Simulation summary

Within r2SCAN+D3(BJ), an isolated sheet of SnZrBr6 (No. 12) (2-layer stack) is found to have an electron affinity of 4.37 eV.

Within HSE12s, Te-site I in 1T-hafnium(IV) telluride (substituted fraction x = 1/18) is found to have a density of states within about 0.4 eV of the Fermi level of 0.226 states/eV per atom.

The (100) surface of Al5P2Sb3 (I-4m2) (4.2 Å film) was studied in mBEEF, where its ionization energy equals 5.42 eV.

Within optPBE-vdW, the (100) Pu2Ni2Sn surface (No. 127) (film thickness 7.0 Å) (remark: not the ground state) is found to have a net magnetic moment of 2.10 μB/atom.